Computed values

gaseous Ni(EtCp)F, name: (ethylcyclopentadienyl)fluoronickel / B2GP-PLYP-D3(BJ)//ωB97X-D3(BJ) (remark: not checked against measurements; the double hybrid and the other functionals disagree) / vertical electron affinity 1.58 eV / adiabatic electron affinity 1.84 eV / anion vertical detachment energy 2.42 eV
AlCl3 adsorbed at the bare (111) facet of Cu2O, adsorbed as the whole molecule, 0.81 per square nanometre / rev-vdW-DF2//r2SCAN+rVV10 (remark: not checked against measurements; distant slab atoms move, so it may depend on the cell's size; counts from the monomer, though the vapour can be largely dimers; the surface is metastable, as it has a lower form) / adsorption energy (negative if bound) -3.10 eV
gas-phase dissociative electron attachment e⁻ + SnCl2(OtBu) → SnCl2 + OtBu⁻ / B2GP-PLYP-D3(BJ)//ωB97X-D3(BJ) (remark: not checked against measurements) / thermochemical threshold energy at 0 K -0.37 eV
reaction Sc(MeCp)3(g) + 3 Al(C2H5)3(g) → Al3Sc(s) + 3 cyclo[C(CH2)CHCHCHCH](g) + 9 C2H4(g) + 6 H2(g) / ωB97M-V with measured sublimation enthalpies and rev-vdW-DF2's formation energy of the solid (remark: this method missed its lab check) / reaction enthalpy at 298 K 12.98 eV
diplatinum silicide (Pt2Si) [#139], randomly distributed substitutional Si on Pt sites, Pt-site fraction 9%, overall site fraction 6.1/100 / GGA-PBEsol (remark: even the perfect host changes shape in PBEsol, so it may not keep this structure; many defects may have changed form on relaxing; a cell changed shape, which a film might not allow) / typical distance from Si to the nearest Si 2.57 Å / typical distance from Si to the nearest Pt 2.43 Å / typical distance from Pt to the nearest Pt 2.80 Å
oxygen vacancy in amorphous indium–gallium oxide (In:Ga atomic ratio 2:1), N = 180 atoms, sample 7 / r²SCAN (remark: a learned potential made the glass; not checked against measurements; the RPA puts such levels lower in energy) / transition level below conduction band (+2/0, between each charge's most stable site) -0.68 eV
gold (Au) [#225], shear plane (001), shear direction [100], remaining stresses zero / r²SCAN (remark: so low a stress is rough, and there may be a later peak) / true shear stress (at 7% shear strain) 0.91 GPa / true shear stress (at 10.5% shear strain) 0.67 GPa
amorphous Ga-Zn oxide (Ga:Zn = 5:1), Ga atom (neighbours O at 1.82, 1.85, 1.87 and 1.87 Å; nearest metal Ga at 2.79 Å; 4.12 Å from the defect) at an O vacancy (charge +1; the missing O was bonded to 3 Ga; nearest metals Ga at 1.6 Å, Ga at 2.3 Å, Ga at 2.5 Å, Ga at 2.9 Å and Ga at 3.3 Å) / LAK on r2SCAN geometries (remark: not checked against measurements; a learned potential made the glass; it may ionize in a larger cell; the isotropic part lacks core polarization; this form is never the stable one in HSE06) / isotropic ⁶⁹Ga hyperfine coupling 144 MHz / principal ⁶⁹Ga hyperfine value (smallest in size) 140 MHz / principal ⁶⁹Ga hyperfine value (middle in size) 140 MHz / principal ⁶⁹Ga hyperfine value (largest in size) 151 MHz
hydroxyl-covered α-Al2O3(0001) surface bearing 15.3 bridging OH groups nm⁻², reaction O-AlCl2* + H2O → O-AlCl(OH)* + HCl (co-reactant's ligand exchange; following O-H* + AlCl3 → O-AlCl2* + HCl; the grafted Al is bonded to one O and two OH of the surface), 1.37 nm² simulation cell / HSE06-D3(BJ)//r2SCAN+rVV10 (remark: not checked against measurements) / adsorption energy before reaction (negative if bound) -0.67 eV / reaction energy (from the separated reactants to the separated products) 0.32 eV
Br-covered Ge(001)-2×1, reaction H2(g) + Br* → H* + HBr(g) (exchange with a surface group; the two bonds swap partners) at a surface Ge atom, 2.56 nm² cell / HSE06-D3(BJ)//r2SCAN+rVV10 (remark: not checked against measurements) / activation barrier (from the adsorbed state) 1.80 eV / transition-state energy (relative to the separated reactants) 1.75 eV / reverse barrier (from the adsorbed products) 1.25 eV
(110) surface of molybdenum with a 2×1 superstructure of oxygen in threefold hollows at half-monolayer coverage, surface Mo atom (bonded to O and 10 Mo, and to Cl of the adsorbate; 1.1 Å below the adsorbate-free surface's top heavy atom; one of 4 alike) beside reacted HfCl4 (split into Cl3Hf (on Mo and O) and Cl (on Mo)), adsorption density 0.89 nm⁻² / r2SCAN ΔSCF on r2SCAN+rVV10 geometries (remark: its lab check passed, but had no case like this; other products may be lower) / core-level Mo 3d5/2 binding energy (from the Fermi level, calibrated to one measured line) 227.99 eV / core-level Mo 3d5/2 binding-energy shift (relative to the substrate's own line) 0.09 eV / initial-state part of the Mo 3d5/2 shift (relative to the substrate's own line) 0.27 eV / final-state (screening) part of the Mo 3d5/2 shift (relative to the substrate's own line) -0.18 eV
OH-terminated m-HfO2(-111) (terminal OH: 2.3 nm⁻², bridging OH: 2.3 nm⁻²), C atom (bonded to O, and to Hf of the surface) of intact adsorbed CO, adsorption density 0.76 nm⁻² / HSE06 ΔSCF on r2SCAN+rVV10 geometries (remark: its lab check passed, but had no case like this; less sure, as electrons probably drifted into a level that the hole pulls down) / core-level C 1s binding energy (from the vacuum level of the adsorbate-free surface, calibrated to one measured line) 294.31 eV
β-phase Si3N4(0001) with 6.0 NH2 and 6.0 NH per square nanometre and ZrCl4 adsorbed on it, adsorbed as the whole molecule, 0.67 per square nanometre / r2SCAN+rVV10 / deformation energy of the surface 0.46 eV / deformation energy of the adsorbate 0.53 eV / interaction energy of the deformed adsorbate and surface -2.31 eV / nonlocal dispersion term of the adsorption energy -0.40 eV / zero-point energy change on adsorption 0.02 eV / highest harmonic wavenumber of the adsorbate 388 cm-1
Sr3Rh8B6 [#69], r²SCAN geometry, a < b < c setting / GGA-PBEsol / mean Fermi velocity 4.58 ×10⁵ m/s
silicon-I, Ir at an interstitial site (Ir_{i}), total spin moment of 1 μB in the 0 charge state and 0 μB in the -1 charge state / HSE06 + one-dimensional multiphonon theory (remark: such values missed their lab check badly, and real capture can be far faster) / direct multiphonon capture cross-section at 300 K (electron capture at charge 0) 4.2e-18 cm² / direct multiphonon capture cross-section at 150 K (electron capture at charge 0) 3.7e-20 cm² / direct multiphonon capture cross-section at 450 K (electron capture at charge 0) 3.9e-17 cm² / direct multiphonon capture coefficient at 300 K (electron capture at charge 0) 8.8e-11 cm³/s / activation energy of the capture cross-section near 300 K (electron capture at charge 0) 0.16 eV
*CCHCHCHCO → *CCHCHCHC + *O over Rh(111) / rev-vdW-DF2 (remark: not checked against measurements) / reaction energy (each species adsorbed separately) -0.28 eV